HSE06 gives the (0 1 0) surface of ErBa<sub>2</sub>Cl<sub>7</sub> (P2<sub>1</sub>/c, no. 14) (terminated by Cl over Ba, from the bulk band edges) (remark: 4f levels left out) an E<sub>vac</sub> − E<sub>CBM</sub> of 1.5 eV.

r²SCAN gives the (1 1 0) surface of HfGd<sub>2</sub>O<sub>5</sub> (Cmcm, no. 63) (terminated by 3 O over Hf, from the bulk band edges) an E<sub>vac</sub> − E<sub>CBM</sub> of 1.6 eV.

r²SCAN+rVV10 predicts that the (3 1 -1) surface of SbS<sub>2</sub> (C2/m, no. 12) (terminated by S over Sb, from the bulk band edges) has an E<sub>vac</sub> − E<sub>CBM</sub> of 4.4 eV.

r²SCAN+U gives the (01-15) surface of SrNi<sub>2</sub>As<sub>2</sub>O<sub>8</sub> (R-3, no. 148) (terminated by O over 2 O, from the bulk band edges) an E<sub>vac</sub> − E<sub>CBM</sub> of 4.1 eV.

r²SCAN predicts that the (1 0 0) surface of VSnAgO<sub>5</sub> (C2/c, no. 15) (terminated by O over O and AgSnVO, from the bulk band edges) has an E<sub>vac</sub> − E<sub>CBM</sub> of 4.9 eV.

HSE06 predicts that the (0 0 1) surface of BaVO<sub>6</sub>P (P2<sub>1</sub>/c, no. 14) (terminated by O over BaV, from the bulk band edges) has an E<sub>vac</sub> − E<sub>CBM</sub> of 4.1 eV.

HSE06 predicts that the (1 0 0) surface of ordered Cd<sub>0.75</sub>Zn<sub>0.25</sub>S (P-43m, no. 215) (terminated by half a plane of Cd over 2 S, from the bulk band edges) has an E<sub>vac</sub> − E<sub>CBM</sub> of 3.8 eV.

r²SCAN gives the (11-20) surface of Pr3NbO4Cl6 (P63/m) (ending in Cl (out of OCl) over Cl, Cl, Cl (out of PrCl), Pr (out of PrCl), Pr, O (out of OCl) and OCl, from the bulk band edges) (remark: 4f levels left out) an E<sub>vac</sub> − E<sub>CBM</sub> of 5.2 eV.

HSE06 gives the (10-10) surface of AlAuS<sub>2</sub> (P6<sub>3</sub>/mmc, no. 194) (terminated by AuS<sub>2</sub> over 2 Al, from the bulk band edges) an E<sub>vac</sub> − E<sub>CBM</sub> of 4.4 eV.

When SiO2 (phase not stated) is measured, the electron affinity is 0.9 eV. r²SCAN gives the (1 0 1) surface of α-cristobalite silica (P4<sub>1</sub>2<sub>1</sub>2, no. 92) (terminated by O over SiO, from the bulk band edges) an E<sub>vac</sub> − E<sub>CBM</sub> of 1.4 eV.

r²SCAN gives the (1 2 0) surface of Rh<sub>5</sub>Ta<sub>4</sub>Sb<sub>5</sub> (I-4, no. 82) (terminated by Rh5Ta4Sb5 over Rh5Ta4Sb5, from the bulk band edges) an E<sub>vac</sub> − E<sub>CBM</sub> of 3.7 eV.

HSE06 gives the (0 1 0) surface of SnAu<sub>3</sub>P<sub>7</sub> (P2<sub>1</sub>/m, no. 11) (terminated by half a plane of AuSnP over Au, from the bulk band edges) an E<sub>vac</sub> − E<sub>CBM</sub> of 4.2 eV.

HSE06 predicts that the (100) surface of KNbO3 (Amm2) (ending in half a plane of KO over NbO2, from the bulk band edges) has an E<sub>vac</sub> − E<sub>CBM</sub> of 2.2 eV.

HSE06 predicts that the (1 0 1) surface of BeZnGe<sub>2</sub>N<sub>4</sub> (I-4, no. 82) (terminated by half a plane of Zn over N, from the bulk band edges) has an E<sub>vac</sub> − E<sub>CBM</sub> of 2.7 eV.

r²SCAN predicts that the (210) surface of Na3OCl (Pm-3m) (ending in half a plane of NaCl over Na2O, from the bulk band edges) has an E<sub>vac</sub> − E<sub>CBM</sub> of 1.6 eV.

HSE06 predicts that the (0 0 1) surface of ZnCa<sub>2</sub>N<sub>2</sub> (I4/mmm, no. 139) (terminated by Ca over N, from the bulk band edges) has an E<sub>vac</sub> − E<sub>CBM</sub> of 0.8 eV.